* low quartz (SiO2), carbon atom occupying an oxygen lattice site next to a carbon atom occupying an oxygen lattice site, charge -1, spin 1/2, about C1 symmetry, nucleus: O with 2 Si at 1.60 to 1.64 Å, 2.86 Å from the atom with the most spin: PBEsol on HSE06 geometries isotropic ¹⁷O hyperfine coupling a -11.7 MHz, axial ¹⁷O hyperfine coupling b (A∥ = a + 2b) -1.87 MHz, quadrupole coupling eQVzz/h of ¹⁷O -4.85 MHz, net spin on the atom (in its Voronoi cell) 0.015 electrons
* baddeleyite-type HfO2, silicon atom occupying a hafnium lattice site next to a vacancy on the oxygen sublattice, charge -1, spin 1/2, on the O site with 3 Hf at a mean 2.08 Å, about C1 symmetry, nucleus: O with 3 Hf at 2.06 to 2.11 Å, 2.83 Å from the atom with the most spin: r2SCAN on HSE06 geometries (remark: in a test radical the isotropic part was over 25% off the all-electron value) isotropic ¹⁷O hyperfine coupling a -39.7 MHz, axial ¹⁷O hyperfine coupling b (A∥ = a + 2b) -4.16 MHz